{"compound": "LaScPt2Ge2", "space_group": "P-3m1", "method": "MS-B86bl", "volume [Å³/atom]": 19.7}